Calculated properties

According to r2SCAN, orthorhombic Cu4O (Pmma) has a density of 7.69 g/cm³, an energy above competing phases of 108 meV/atom, a cohesive energy of 3.88 eV/atom and a states at Fermi level of 0.17 per eV per atom. At the r2SCAN+rVV10 level, orthorhombic Hf3O5(O2) (Immm) shows a density of 9.90 g/cm³, an energy above competing phases of 337 meV/atom and a cohesive energy of 7.15 eV/atom. At the r2SCAN level, NbCr4Al8 (I4/mmm) shows a density of 4.39 g/cm³, an energy above competing phases of 154 meV/atom, a cohesive energy of 3.93 eV/atom and a states at Fermi level of 0.38 per eV per atom. At the r2SCAN+rVV10 level, monoclinic CoNbTe2 (P21/c) shows a density of 7.41 g/cm³, an energy above competing phases of 77 meV/atom, a cohesive energy of 4.57 eV/atom and a states at Fermi level of 0.47 per eV per atom. According to r2SCAN+U, orthorhombic LiNiRhO4 (Imma) has a density of 5.34 g/cm³, an energy above competing phases of 16 meV/atom and a states at Fermi level of 0.22 per eV per atom. According to r2SCAN, cubic MgFeAg2 (Fm-3m) has a density of 7.46 g/cm³, an energy above competing phases of 288 meV/atom, a cohesive energy of 2.86 eV/atom and a states at Fermi level of 0.63 per eV per atom. At the r2SCAN+rVV10 level, trigonal CoScVS4 (P3) shows a density of 3.54 g/cm³, an energy above competing phases of 77 meV/atom and a cohesive energy of 5.10 eV/atom. At the r2SCAN level, Lu4O5 (I212121) shows a density of 9.32 g/cm³, an energy above competing phases of 59 meV/atom and a cohesive energy of 7.02 eV/atom. According to r2SCAN, Ga5Si (P-1) has a density of 5.37 g/cm³, an energy above competing phases of 32 meV/atom, a cohesive energy of 3.11 eV/atom and a states at Fermi level of 0.13 per eV per atom. At the r2SCAN level, VCoB4 (R-3m) shows a density of 5.57 g/cm³, an energy above competing phases of 89 meV/atom, a cohesive energy of 6.10 eV/atom and a states at Fermi level of 0.36 per eV per atom. According to r2SCAN, GaAlBN3 (P21) has a density of 4.26 g/cm³ and a cohesive energy of 5.54 eV/atom. At the r2SCAN level, monoclinic LiAl(SeO4)2 (C2) shows a density of 3.02 g/cm³ and a cohesive energy of 4.16 eV/atom. According to r2SCAN+D4, Sb2As2Te3 (R-3m) has a density of 6.43 g/cm³, an energy above competing phases of 81 meV/atom and a states at Fermi level of 0.07 per eV per atom. At the r2SCAN+rVV10 level, tetragonal La2CoN2 (I4/mmm) shows a density of 7.11 g/cm³, an energy above competing phases of 57 meV/atom, a cohesive energy of 5.83 eV/atom and a states at Fermi level of 0.33 per eV per atom. According to r2SCAN, orthorhombic Ba3ZnTiN4 (Pnna) (spin-restricted) has a density of 5.83 g/cm³ and a cohesive energy of 4.50 eV/atom. At the r2SCAN level, RuSi2O6 (C2) shows a density of 3.30 g/cm³, an energy above competing phases of 324 meV/atom and a cohesive energy of 5.72 eV/atom.